Calculated properties

| Formula | Symmetry | System | Method | Result |
|---|---|---|---|---|
| TiCuAl5 intermetallic | Cm | - | DFT-PBEsol | lattice constant a 4.895 Å; b 2.786 Å; unit-cell parameter c 15.96 Å; density ρ 3.776 g/cm3; avg. NN distance rNN 2.711 Å; average distance from Cu to its 12 nearest neighbors 2.727 Å |
| wolframite-type InVO4 | P2/c | copper replacing vanadium, substituted fraction x = 1/4 | DFT-r2SCAN | lattice constant a 4.724 Å; b 5.591 Å; unit-cell parameter c 4.978 Å; average bond length at the dopant site (6 nearest neighbors) 1.889 Å; change in cell volume per atom -0.381 % |
| nickel aluminum oxide (NiAl2O4) | I4_1/amd | tin replacing nickel, substituted fraction x = 1/4 | DFT-PBEsol | lattice constant a 5.811 Å; unit-cell parameter c 8.061 Å; average bond length at the dopant site (4 nearest neighbors) 2.015 Å; change in cell volume per atom 3.626 % |
| Hf2SnS4Se2 | P-3m1 | tellurium replacing selenium, substituted fraction x = 1/8 | r²SCAN+D3(BJ) | lattice constant a 3.707 Å; unit-cell parameter c 18.19 Å; average bond length at the dopant site (3 nearest neighbors) 2.844 Å; change in cell volume per atom 1.351 % |
| magnesium nickel oxide (Mg3NiO4) | Pm-3m | iron replacing nickel, substituted fraction x = 1/8 | DFT-r2SCAN | lattice constant a 4.194 Å; change in cell volume per atom 0.385 % |
| L12 Mn3Ge | - | cadmium replacing manganese, substituted fraction x = 1/24 | DFT-r2SCAN | lattice constant a 3.802 Å; average bond length at the dopant site (12 nearest neighbors) 2.765 Å; change in cell volume per atom 1.353 % |
| As2Se3 | C2/m | Te substituting for As (3-fold site), 25% Te | r²SCAN+rVV10 | lattice constant a 13.89 Å; b 3.750 Å; unit-cell parameter c 9.663 Å; average bond length at the dopant site (3 nearest neighbors) 2.752 Å; change in cell volume per atom 3.112 % |
| PdAu4InSn2 intermetallic | Pm | arsenic replacing tin (next to 6 Au, 2 In and 2 Pd), substituted fraction x = 1/8 | DFT-PBEsol | lattice constant a 5.000 Å; b 4.974 Å; unit-cell parameter c 6.212 Å; change in cell volume per atom 1.026 % |
| barium titanium ruthenium oxide (Ba2TiRuO6) | I4/mmm | - | DFT-r2SCAN | lattice constant a 5.652 Å; unit-cell parameter c 7.997 Å |
| SnC2O4 | C2/c | Ge substituting for Sn, 1 in 6 | r²SCAN+rVV10 | lattice constant a 10.26 Å; b 5.400 Å; unit-cell parameter c 8.186 Å; average bond length at the dopant site (4 nearest neighbors) 2.125 Å; change in cell volume per atom -0.424 % |
| fergusonite YNbO4 | - | bismuth replacing niobium, substituted fraction x = 1/4 | DFT-r2SCAN | lattice constant a 7.170 Å; b 11.02 Å; unit-cell parameter c 5.145 Å; average bond length at the dopant site (4 nearest neighbors) 2.024 Å; change in cell volume per atom 1.922 % |
| lithium nitride (LiN3) | R-3m | carbon replacing nitrogen (1-fold site), substituted fraction x = 1/24 | DFT-r2SCAN | lattice constant a 3.218 Å; unit-cell parameter c 14.44 Å; average nearest-neighbor distance at the doped site 1.211 Å; change in cell volume per atom -0.019 % |
| FeSi-type RuGe | - | beryllium replacing ruthenium, 6.25% Be-doped | DFT-r2SCAN | lattice constant a 4.844 Å; average bond length at the dopant site (13 nearest neighbors) 2.756 Å; change in cell volume per atom -0.606 % |
| Mg4IrPtIn2 intermetallic | P-6m2 | - | DFT-r2SCAN | lattice constant a 4.629 Å; unit-cell parameter c 8.359 Å; density ρ 7.644 g/cm3; avg. NN distance rNN 2.706 Å; min. internuclear distance 2.673 Å |
| CuSbTe | P2_13 | - | DFT-r2SCAN | lattice constant a 6.549 Å |
| calcium iridium oxide (CaIrO4) | P2_1/c | platinum replacing iridium, substituted fraction x = 1/4 | DFT-r2SCAN | lattice constant a 5.419 Å; b 5.144 Å; unit-cell parameter c 5.119 Å; average bond length at the dopant site (6 nearest neighbors) 1.983 Å; change in cell volume per atom 0.369 % |